DFT results

MgMnCo$_{2}$ (P4/mmm), -1.5% biaxial strain in the (001) plane | HSE06 (remark: doubtful: it relaxed to a cell whose proportions differ from the given one's by over 8%; without LO-TO splitting) | highest phonon wavenumber at q = 0 (without LO–TO splitting): 252 cm-1